When one impact of a neutral 50 eV Ar atom on β-Si3N4(0001) with OH and NH coverages of 6.0 and 6.0 nm⁻² (incident along the normal, aimed at a point 0.1 Å from the highest Si atom, on a line that passes 0.96 Å from O 1.2 Å above the top and 1.84 Å from H 1.1 Å above the top, slab at 0 K) is calculated with r2SCAN molecular dynamics (remark: one trajectory, not a mean), the maximum N recoil energy in the slab is 5.47 eV, the maximum H recoil energy in the slab is 2.21 eV and the maximum O recoil energy in the slab is 12.95 eV.